Computed values

PBE0-D3(BJ) run on gas-phase reaction Al(CH3CH(CH2)CH3)2(CH2CHCH2) → Al(CH3CH(CH2)CH3)(CH2CHCH2)(CH3) + CH3CHCH2 (remark: the same calculation in ωB97M-V missed its lab check on main-group barriers; a bond opens before this saddle, over an unknown barrier) finished: activation enthalpy at 298 K (one step) = 148.5 kJ/mol, activation entropy at 298 K and 1 bar (one step) = -5 J/(mol K)
harmonic transition-state theory on r2SCAN+rVV10//rev-vdW-DF2 run on reaction Ru(Me-amd)2(CO)* → Ru(Me-amd)2* + CO* on Ru(10-15), Me-amd: N,N'-dimethylacetamidinate (remark: the same calculation in rev-vdW-DF2 missed its lab check on barriers; an earlier saddle may be higher) finished: log10 of the forward rate constant in s⁻¹ (200 °C) = 12.8, log10 of the forward rate constant in s⁻¹ (300 °C) = 12.9, log10 of the forward rate constant in s⁻¹ (400 °C) = 12.9, log10 of the backward rate constant in s⁻¹ (300 °C, per site at unit coverages) = 9.4
r2SCAN on HSE06 geometries run on α-Al2O3 (R-3c), Sn on Al's site, charge 0, spin 1/2, about C3 symmetry, nucleus: O with 3 Al at 1.82 to 1.93 Å and 1 Sn at 2.07 Å, 2.07 Å from the atom with the most spin, mean of 3 alike (remark: this charge is never the stable one; in a test radical the isotropic part was over 25% off the all-electron value) finished: isotropic ¹⁷O hyperfine coupling a = -139 MHz, axial ¹⁷O hyperfine coupling b (A∥ = a + 2b) = -21.8 MHz
RPBE//rev-vdW-DF2 run on the reaction Al(iPr-amd)Cl* → AlCl* + iPr-amd* on Al/Co-terminated CoAl(110), iPr-amd: N,N'-diisopropylacetamidinate (remark: the program warned about an electronic state) finished: activation barrier from the adsorbed reactant = 1.47 eV
ωB97M-V/C-PCM//B3LYP-D4 run on the aqueous cleavage of the Si-O bond of Si(OH)2F-OSi(OH)3 (a cluster model of SiO2) by water (helped by ethylenediamine), 3 further explicit waters, etchant at 1 mol/L, an alternative to the lowest path found, associative path (remark: this method missed its lab check) finished: Gibbs energy barrier at 25 °C (largest rise from the reactants or any minimum reached first) = 31.1 kJ/mol
transition-state theory on optB88-vdW//r2SCAN+rVV10 (no better than guessing on published processes) run on bare Cu(111) vs. a-SiO₂ (4.1 OH/nm²), initial uptake of Hf(NO3)4 after the inhibitor aniline (100 Pa; a layer with a one-molecule gap in each cell wherever it stays), precursor pressure of 10 Pa (remark: r2SCAN+rVV10 missed its lab check on sticking probabilities; first steps on ideal surfaces, not a film's selectivity; one patch of a glass that a learned potential made; the slab has a lower form; this approach missed its lab check on selectivity; uptake on Cu(111) is rough) finished: log10 of the uptake rate on Cu(111) over that on SiO2 (250 °C) = 2.4, log10 of the uptake rate on Cu(111) over that on SiO2 (350 °C) = 3.0
r2SCAN+rVV10 run on Pca2_1 Hf₀.₅Zr₀.₅O₂(001) ferroelectric capacitor with Si-terminated CoSi₂(001) electrodes under short-circuit boundary conditions, ordered alloy slab spanning 10 cation planes, fluorite-phase CoSi₂ constrained to the film's in-plane lattice, one domain, abrupt interfaces, polarization defined against cubic fluorite (remark: not checked against measurements) finished: mean out-of-plane polar cation-anion offset in the bulk = 0.29 Å
ωB97M-V//PBE0-D3(BJ) run on gas-phase reaction GaF3(NMe3) → GaF3 + NMe3 (remark: this method missed its lab check) finished: bond dissociation enthalpy at 298 K = 181.4 kJ/mol, Gibbs energy of reaction at 298 K and 1 bar = 133 kJ/mol, Gibbs energy of reaction at 500 K and 1 bar = 99 kJ/mol, Gibbs energy of reaction at 700 K and 1 bar = 65 kJ/mol
r2SCAN with HSE06 band edges run on zinc-blende BP, boron-site nickel, under the most favourable growth conditions for the dopant, Δμ_Ni = -0.66 eV and Δμ_B = -0.66 eV relative to the elemental phases (remark: not checked against measurements) finished: formation energy with Fermi level at valence band top (charge +1) = 2.19 eV, formation energy with Fermi level at valence band top (charge 0) = 2.72 eV, formation energy with Fermi level at valence band top (charge -1) = 4.05 eV, formation energy with Fermi level at valence band top (charge -2) = 5.99 eV, formation energy with Fermi level in mid gap = 2.72 eV
transition-state theory on optB88-vdW//r2SCAN+rVV10 run on amorphous Si₃N₄ film surface with NH₂ and NH site densities of 4.3 and 4.3 nm⁻², respectively, reaction Mo(CO)6 → Mo(CO)5* + CO at a full inhibitor layer of butyltrihydroxysilane (bound by Si(nBu)(OH)3 + NH2* → SiC4H11O3* + NH3; 3.4 per nm²), less one molecule per cell,, in-plane cell area 1.16 nm², pressure of the gas 10 Pa (remark: not checked against measurements; from a constrained structure, not a true saddle; its edge-sharing tetrahedra may be unusually reactive; one patch of a glass that a learned potential made; the reference layer relaxed to a lower form; the slab has a lower form; with estimated vibrations) finished: log10 of the net rate per site in s⁻¹, ignoring competing reactions (150 °C) = -7.6, log10 of the net rate per site in s⁻¹, ignoring competing reactions (250 °C) = -6.1, log10 of the net rate per site in s⁻¹, ignoring competing reactions (350 °C) = -5.2
r2SCAN-D4//ωB97X-D3(BJ) run on gas-phase dissociation Ir(MeCp)(CO)2 → Ir(CO)2 + MeCp (remark: not checked against measurements) finished: bond dissociation energy at 0 K = 4.04 eV
r2SCAN run on amorphous InGaO_x (In/Ga = 1/2), Ga atom (bonded to 4 O; 3.75 Å from the defect) at interstitial H (charge -1; as a hydroxyl; nearest metals In at 2.4 Å, In at 2.7 Å, In at 2.7 Å, In at 2.8 Å and In at 3.0 Å) (remark: not checked against measurements; a learned potential made the glass; it may ionize in a larger cell; metals trap two of the electrons, and in HSE06 such forms are almost never as stable as charge +1; includes a lasting rearrangement of the glass; without the cell's charged background, about 0.2 eV higher per unit of positive charge; with the core hole its sign may differ) finished: initial-state Ga 1s binding-energy shift (relative to its element's mean in the defect-free film) = -0.33 eV, initial-state Ga 1s binding-energy shift (relative to the same atom without the defect) = -0.25 eV
scalar-relativistic r2SCAN run on Rh + In system (two neutral atoms in free space), unrestricted formalism, lowest electronic state obtained finished: net number of unpaired spins (1.5 Å apart) = 0.00, net number of unpaired spins (1.6 Å apart) = 0.00, net number of unpaired spins (1.8 Å apart) = 0.00, net number of unpaired spins (2.2 Å apart) = 2
detailed balance with unit sticking on r2SCAN+rVV10//rev-vdW-DF2 run on TiBr₃ adsorbed on the N/Ti-terminated TiN(100) surface (remark: the same calculation in rev-vdW-DF2 missed its lab check on binding energies) finished: log10 of the desorption rate constant in s⁻¹ (200 °C) = -20.0, log10 of the desorption rate constant in s⁻¹ (300 °C) = -13.5, log10 of the desorption rate constant in s⁻¹ (400 °C) = -8.9
r2SCAN+rVV10 run on wurtzite AlN alloyed with Ca and Hf at 12.5% and 12.5% of the cation sites, respectively, zero stress, one Al₃₆Ca₆Hf₆N₄₈ SQS supercell, coherent switching path through the planar layered-hexagonal structure finished: volume per cation site (at the transition state) = 22.12 Å³, c/a ratio (at the transition state) = 1.276, calculated band gap (at the transition state) = 1.8 eV
HSE06 run on monoclinic HfO₂ (P2₁/c, no. 14), oxygen-site nitrogen paired with an oxygen vacancy, charge 0, spin 1/2, on the O site with 4 Hf at a mean 2.20 Å and the O site with 3 Hf at a mean 2.08 Å, about C1 symmetry, nucleus: Hf with 5 O at 2.07 to 2.17 Å and 1 N at 2.12 Å, 4.1 Å from the atom with the most spin (remark: hardly checked against measurements for such a metal; the orbital term is left out, and may be large; the isotropic part lacks core polarization) finished: principal ¹⁷⁷Hf hyperfine value (smallest in size) = 55.2 MHz, principal ¹⁷⁷Hf hyperfine value (middle in size) = 59.7 MHz, principal ¹⁷⁷Hf hyperfine value (largest in size) = 76.5 MHz
PBEsol run on Ir (Fm-3m, no. 225), fully relaxed (111)[1-10] shear deformation (remark: past the first instability in r2SCAN) finished: true shear stress (at 12.2% shear strain) = 21.9 GPa, true shear stress (at 14% shear strain) = 23.0 GPa, true shear stress (at 14.9% shear strain) = 23.1 GPa, true shear stress (at 15.8% shear strain) = 23.0 GPa, true shear stress (at 17.5% shear strain) = 21.9 GPa
HSE06 run on Ta₂AlC MAX phase (P6₃/mmc, no. 194), r2SCAN-optimized geometry finished: product ρλ of resistivity and mean free path (constant mean free path, along a) = 10.2 ×10⁻¹⁶ Ω m², product ρλ of resistivity and mean free path (constant mean free path, along c) = 47.3 ×10⁻¹⁶ Ω m², product ρλ of resistivity and mean free path (constant mean free path, from the conductivity's mean over directions) = 13.9 ×10⁻¹⁶ Ω m²
PBE0-D3(BJ)//ωB97X-D3(BJ) run on gas-phase ionizing electron–MnO₃Cl collision yielding Cl + MnO₃⁺ + 2e with the ion in a rearranged structure (remark: not checked against measurements; the double hybrid and the other functionals disagree) finished: thermochemical threshold energy at 0 K = 12.47 eV
B2GP-PLYP-D3(BJ)//ωB97X-D3(BJ) run on gas-phase dissociative ionization e⁻ + Ru(dmbd)(CO)2 → Ru(dmbd)(CO) + CO⁺ + 2 e⁻, dmbd: 2,3-dimethylbutadiene (remark: not checked against measurements) finished: thermochemical threshold energy at 0 K = 16.07 eV
ωB97M-V//ωB97X-D3(BJ) run on gas-phase dissociation AsCl2(NHtBu)⁻ → AsCl2 + NHtBu⁻ (remark: not checked against measurements) finished: dissociation energy at 0 K = 3.44 eV
PBEsol run on wurtzite AlN with In on 8.33% of the cation sites, with the dopants filling whole columns along c, stress-free, Al44In4N48 cell finished: longitudinal sound speed along c at open circuit = 10.03 km/s
r2SCAN with HSE06 band edges run on GaN, manganese at an interstitial site (remark: a lower state may be missing; such peaks were too low in GaN) finished: emission peak if radiative (hole capture at charge +1) = 1.21 eV
scalar-relativistic LDA run on an isolated pair of neutral Be and Bi atoms, lowest electronic state found, spin-unrestricted (remark: unlike r2SCAN's) finished: net number of unpaired spins (2.2 Å apart) = 1
r2SCAN run on AlN (P6₃mc, no. 186), wurtzite phase, under uniaxial compressive stress in the [2-1-10] direction (remark: past the first instability in r2SCAN) finished: shortest Al-N distance (among the unstrained crystal's neighbours, at the highest stress) = 1.79 Å, longest Al-N distance (among the unstrained crystal's neighbours, at the highest stress) = 1.83 Å
LAK on r2SCAN geometries run on amorphous In-Ga-Zn-O (In:Ga:Zn = 1:3:6), O atom (bonded to 1 Ga and 2 Zn; 2.96 Å from the defect) at interstitial H (charge +1; as a hydroxyl; nearest metals Zn at 2.4 Å, Zn at 2.5 Å, Zn at 2.7 Å, Ga at 2.9 Å and In at 2.9 Å) (remark: such values missed their lab check; a learned potential made the glass) finished: quadrupole coupling C_Q of ¹⁷O = 4.64 MHz
HSE06+rVV10 on r2SCAN+rVV10 geometries run on one cobalt atom on an unsupported 1H-WS₂ monolayer with two neighbouring columns of sulfur removed (remark: the same calculation in r2SCAN+rVV10 missed its lab check) finished: binding energy (at its deepest site, against the free atom, positive if bound) = 3.46 eV, energy relative to the free atom (at the transition state for passing through) = -0.81 eV, energy relative to an adatom on the pristine sheet (at its deepest site) = -2.32 eV, energy relative to an adatom on the pristine sheet (at the transition state for passing through) = 0.33 eV
RPBE on rev-vdW-DF2 geometries run on single Zn atom on freestanding pristine monolayer 1H-NbS₂ (remark: the same calculation in r2SCAN+rVV10 missed its lab check) finished: binding energy (at its deepest site, against the free atom, positive if bound) = 0.62 eV, energy relative to the free atom (at the transition state for passing through) = 2.65 eV
ωB97X-D3(BJ) run on gaseous Ni(vtms)(CO)2⁺, doublet, cation of: dicarbonyl(vinyltrimethylsilane)nickel finished: zero-point energy = 4.675 eV
r2SCAN+rVV10 run on one S atom on free-standing monovacancy (V_C) graphene (remark: r2SCAN+rVV10 missed the one such barrier measured; only between two bound sites, not for getting free) finished: barrier to pass through the sheet from where it lands = 2.38 eV
HSE06 ΔSCF on r2SCAN+rVV10 geometries run on Si(111), with one H on each top Si atom, Cl atom (in ClMoO2; bonded to Mo) of the adsorbed product of the step Si-H* + MoO2Cl2 → Si-MoO2Cl* + HCl, coverage 0.87 per nm² (remark: its lab check passed, but had no case like this; the product may have lower forms; less sure, as electrons probably drifted into a level that the hole pulls down) finished: core-level Cl 2p3/2 binding energy (from the vacuum level of the adsorbate-free surface, calibrated to one measured line) = 204.19 eV
r2SCAN run on H_O (one H on an O site) in amorphous In-Ga-Zn oxide with In:Ga:Zn = 2:1:1, q = -1, H–In = 1.73 Å, nearest O at 2.47 Å from H (remark: a learned potential made the glass; this method's wavenumbers just missed their lab check) finished: highest harmonic wavenumber of H = 1746 cm-1, Bader charge of H = -0.34 e